| compound | space group | case | theory | remark | result |
|---|---|---|---|---|---|
| lanthanum bismuth oxide La3BiO | R-3m | substitutional W on the Bi site, 1 in 7 | optPBE-vdW | - | density of states within about 0.4 eV of the Fermi level 0.981 states/eV per atom |
| CaY6Se8 | Fm-3m | neutral Ca vacancy, 60-atom cell | PBEsol | doubtful | density of states within about 0.4 eV of the Fermi level 0.387 states/eV per atom |
| Pt2GeSi2 | P-1 | neutral vacancy on the Pt sublattice (9-fold site), 30-atom cell | HSEsol | - | density of states within about 0.4 eV of the Fermi level 0.277 states/eV per atom |
| Ba6IrPt2 | R-3 | - | v2-sregTM | - | density of states within about 0.4 eV of the Fermi level 0.687 states/eV per atom |
| Hf6PdIn2 | P-62m | - | r2SCAN | - | density of states within about 0.4 eV of the Fermi level 0.850 states/eV per atom |
| Ti2Hf3C2N3 | Imm2 | neutral vacancy on the Hf sublattice (site 3 of 3), 50-atom cell | r2SCAN+SOC | - | density of states within about 0.4 eV of the Fermi level 0.230 states/eV per atom |
| zirconium titanium selenide ZrTiSe4 | P2/m | - | r2SCAN+rVV10 | doubtful: the average over energy may be far from the value at the Fermi level itself, and can even change the other way | density of states within about 0.4 eV of the Fermi level 0.185 states/eV per atom |
| TaIrRhZn | I-4m2 | - | HISS | - | density of states within about 0.4 eV of the Fermi level 0.212 states/eV per atom |
| intermetallic Ca5Hg3 | Fmmm | substitutional In on the Hg site (9-fold site), 1 in 12 | r2SCAN | - | density of states within about 0.4 eV of the Fermi level 0.822 states/eV per atom |
| intermetallic ZrTa3Ga2 | Fmm2 | substitutional Sn on the Ta site (next to 4 Ga, 8 Ta and 3 Zr), 1 in 18 | r2SCAN | - | density of states within about 0.4 eV of the Fermi level 0.460 states/eV per atom |
| intermetallic Ba2Al | P-62m | substitutional Sn on the Al site (3-fold site), 16.7% Sn | MS-B86bl | - | density of states within about 0.4 eV of the Fermi level 1.106 states/eV per atom |
| Nb3AsTe3 | P63/m | substitutional Ge on the As site, 1 in 6 | HSE06 | - | density of states within about 0.4 eV of the Fermi level 0.279 states/eV per atom |
| MgVRuCo | F-43m | - | LAK | - | density of states within about 0.4 eV of the Fermi level 0.382 states/eV per atom |
| Ti5Co2 | P-1 | - | r2SCAN | - | density of states within about 0.4 eV of the Fermi level 0.871 states/eV per atom |
| Ta3Mo8 | C2/m | - | r2SCAN | - | density of states within about 0.4 eV of the Fermi level 0.467 states/eV per atom |
| Hf3ZrO | R-3m | Ti substituting for Zr, 1 in 7 | BEEF-vdW | - | density of states within about 0.4 eV of the Fermi level 0.770 states/eV per atom |
| titanium nickel germanide TiNiGe | P4/nmm | neutral vacancy on the Ni sublattice, 24-atom cell | HISS | - | density of states within about 0.4 eV of the Fermi level 0.281 states/eV per atom |
| tin bismuth phosphide Sn4Bi2P | R-3m | neutral Sn interstitial, 28-atom cell | r2SCAN | - | density of states within about 0.4 eV of the Fermi level 0.370 states/eV per atom |
| lanthanum cobalt silicide La2CoSi2 | C2/m | - | PBEsol | - | density of states within about 0.4 eV of the Fermi level 0.848 states/eV per atom |
| rubidium oxide RbO8 | P4/mmm | - | rVV10 | - | density of states within about 0.4 eV of the Fermi level 0.442 states/eV per atom |
| intermetallic RuCo4Cu9 | P-6m2 | substitutional Ag on the Cu site (site 4 of 5), 3.7% Ag | PBEsol | - | density of states within about 0.4 eV of the Fermi level 0.853 states/eV per atom; spin polarisation near the Fermi level -45.95 %; net spin moment of the cell 18.53 μB; largest spin moment on one atom 1.648 μB |
| intermetallic MgZr2Pd9 | P4/mmm | - | r2SCAN | - | density of states within about 0.4 eV of the Fermi level 0.474 states/eV per atom |
| In6N2P3Sb | Pm | substitutional Se on the P site (site 3 of 3), 1 in 6 | PBEsol | - | density of states within about 0.4 eV of the Fermi level 0.159 states/eV per atom |
| β-molybdenum digermanide | I4/mmm | - | PBEsol | - | density of states within about 0.4 eV of the Fermi level 0.256 states/eV per atom |
| intermetallic MoRh2 | Pnma | - | r2SCAN | - | density of states within about 0.4 eV of the Fermi level 0.649 states/eV per atom |
| B2 rhodium aluminide | - | substitutional Pt on the Rh site, 1 in 16 | PBEsol | - | density of states within about 0.4 eV of the Fermi level 0.386 states/eV per atom |
| strontium platinum gallium silicide Sr2Pt4Ga3Si | C222 | substitutional Zn on the Ga site (4-fold site), 1 in 9 | r2SCAN | - | density of states within about 0.4 eV of the Fermi level 0.409 states/eV per atom |
| TaTi4Nb4 | Fmm2 | - | HSE06 | - | density of states within about 0.4 eV of the Fermi level 1.119 states/eV per atom; energy of mixing from Ta5Nb4 and Ti5Nb4 in the Fmmm structure 10.93 meV/atom |
| intermetallic TaPd2 | Immm | substitutional As on the Pd site, 1 in 18 | OFR2 | - | density of states within about 0.4 eV of the Fermi level 0.540 states/eV per atom |
| titanium aluminum carbide Ti3AlC | C2/m | substitutional Sb on the Ti site, 1 in 21 | SG4 | - | density of states within about 0.4 eV of the Fermi level 0.725 states/eV per atom |
| cesium titanium selenide CsTi5Se8 | C2/m | - | BEEF-vdW | - | density of states within about 0.4 eV of the Fermi level 0.733 states/eV per atom |
| intermetallic Pd2In | Pnma | - | PBEsol | - | density of states within about 0.4 eV of the Fermi level 0.390 states/eV per atom |